* a 6-atom Ag cluster on Rh(111), lowest heaped or upright form: DFT (PBEsol) shortest Ag-Ag distance in the cluster 2.64 Å, d_min to surface Rh 2.65 Å, sum of the Bader charges of the cluster atoms 0.23 e, Σm_Hirshfeld over the cluster atoms (spin only) 0.0 Bohr magnetons, adhesion energy from a single-point free-cluster reference at the supported geometry (positive if bound) 8.20 eV